DFT results

Q: What does r2SCAN give for α-ThSi2-type LaSi2?
A: The ρ_a(300 K) is 22 μΩ·cm and the ρ_c(300 K) is 24 μΩ·cm.
In experiments on it, the resistivity is 236 μΩ cm (tetragonal) and the resistivity is 236 μΩ cm (293 K).